Task: estimate the r2SCAN+rVV10 result for Sb substituting for P (site 3 of 4) in In4Al3P4As3 (Cm) (1 in 12).
Answer: substitution energy E_sub 1.0 eV

Task: estimate the LAK result for H_i⁰ in CrSrLiF6 (P312) (vs. pure elements, 27 atoms/cell) (remark: doubtful: it includes the strain energy of another functional's geometry).
Answer: formation enthalpy 2.3 eV

Task: estimate the r²SCAN result for a Pb4CaS5(001) slab (Immm) (10.4 Å slab).
Answer: ionization potential (IP) 4.5 eV

Q: What does GGA-PBEsol give for a Cr2MoW3(110) slab (P4/mmm) (4.3 Å slab)?
A: The surface formation energy is 3.3 J m-2.

Task: estimate the r2SCAN+rVV10 result for SnGeO2 (Pc).
Answer: energy of mixing ΔE_mix (reference states: GeO and SnO, both in space group Pca21) -12.14 meV atom⁻¹

Task: estimate the HSE result for K2Pd3Se4 (Fmmm).
Answer: calculated Eg (direct) 1.717 eV and hole effective mass (harmonic mean over directions) 1.043 m_0

Q: What does r²SCAN give for a neutral Cu interstitial in Zr2Cu2Si2AsP (P4mm) (32-atom cell)?
A: The density of states within about 0.4 eV of the Fermi energy is 0.219 states/eV per atom.

Q: What does HSEsol give for AgBa2 (P31m)?
A: The density of states within about 0.4 eV of the Fermi energy is 0.934 states/eV per atom.

Task: estimate the optB88-vdW result for C_i⁰ in Mo6BaTe8 (R-3) (30-atom supercell) (remark: doubtful: the average over energy may be far from the value at the Fermi level itself, and can even change the other way).
Answer: density of states within about 0.4 eV of the Fermi energy 0.303 states/eV per atom

Task: estimate the MS-B86bl result for Rh_W in C40 WSi2 (substitution level 1/9) (remark: doubtful: it includes the strain energy of another functional's geometry).
Answer: substitution energy E_sub 0.8 eV

Q: What does SCAN+rVV10 give for a neutral Pt vacancy in ZrPtIn (F-43m) (24-atom cell, from the pure elements) (remark: doubtful: it includes the strain energy of another functional's geometry)?
A: The formation enthalpy is 3.4 eV.

Task: estimate the HSE result for Pd2CuIn (I4/mmm) (remark: doubtful: it includes the strain energy of another functional's geometry).
Answer: ΔHf -0.6 eV per atom

Q: What does PET-OMAD-S (machine-learned potential) give for Ir_Pt in fcc Pt (substitution level 1/27)?
A: The substitution energy E_sub is 0.2 eV.

Q: What does GGA-PBEsol give for a GaIn2Te3(100) slab (C2/m) (12.8 Å slab)?
A: The surface formation energy is 0.3 J m-2.

Q: What does DFT-LDA give for Sn_Si⁰ (site 5 of 6) in SnGe9Si6 (R3m) (vs. pure elements, 48 atoms/cell) (remark: doubtful: it includes the strain energy of another functional's geometry)?
A: The formation enthalpy is 0.1 eV.

Task: estimate the HSE result for N_i⁰ in InSc2Y3N6 (P-3m1) (vs. pure elements, 36 atoms/cell) (remark: doubtful: it includes the strain energy of another functional's geometry).
Answer: formation enthalpy 2.9 eV